Simulation summary

PBE0-D3(BJ)//ωB97X-D3(BJ) run on gas-phase dissociation Ir(EtCp)(C2H4)2 → Ir(C2H4)2 + EtCp (remark: not checked against measurements) finished: 0 K bond dissociation energy = 3.78 eV
r²SCAN-D4//ωB97X-D3(BJ) run on gas-phase dissociation ZnH(SMe) → ZnH + SMe (remark: not checked against measurements) finished: 0 K bond dissociation energy = 3.26 eV
ωB97M-V//ωB97X-D3(BJ) run on the gas-phase dissociation Si(CF3)Cl3 → SiCl3 + CF3 (remark: not checked against measurements) finished: 0 K bond dissociation energy = 3.72 eV
CCSD(T)//ωB97X-D3(BJ) run on dissociation of gaseous SiF(NH₃) into SiF and NH₃ (remark: not checked against measurements) finished: 0 K bond dissociation energy = 0.72 eV
B2GP-PLYP-D3(BJ)//ωB97X-D3(BJ) run on GaCl(AsH₃) + Cl channel of gas-phase GaCl₂(AsH₃) dissociation (remark: not checked against measurements) finished: 0 K bond dissociation energy = 2.26 eV
PBE0-D3(BJ)//ωB97X-D3(BJ) run on OSFO₂ + H channel of gas-phase FSO₃H dissociation, parent molecule: fluorosulfonic acid (remark: not checked against measurements) finished: 0 K bond dissociation energy = 4.44 eV
B2GP-PLYP-D3(BJ)//ωB97X-D3(BJ) run on the gas-phase dissociation InMeF2 → InMeF + F (remark: not checked against measurements) finished: 0 K bond dissociation energy = 4.72 eV
r²SCAN-D4//ωB97X-D3(BJ) run on the gas-phase dissociation Ru(CO)4 → Ru(CO)3 + CO (remark: not checked against measurements) finished: 0 K bond dissociation energy = 1.88 eV
r²SCAN-D4//ωB97X-D3(BJ) run on the gas-phase dissociation SnCl2(OiPr) → SnCl2 + OiPr (remark: not checked against measurements) finished: 0 K bond dissociation energy = 1.44 eV
ωB97M-V//ωB97X-D3(BJ) run on dissociation of gaseous CF₃CHFCF₃ into CF₃CHF and CF₃, parent molecule: 1,1,1,2,3,3,3-heptafluoropropane (remark: not checked against measurements) finished: 0 K bond dissociation energy = 4.01 eV
CCSD(T)//ωB97X-D3(BJ) run on SbH₂ + Br channel of gas-phase SbH₂Br dissociation (remark: not checked against measurements) finished: 0 K bond dissociation energy = 2.63 eV
r²SCAN-D4//ωB97X-D3(BJ) run on gas-phase dissociation Si(NMe2)2(OEt) → Si(NMe2)(OEt) + NMe2 (remark: not checked against measurements) finished: 0 K bond dissociation energy = 1.90 eV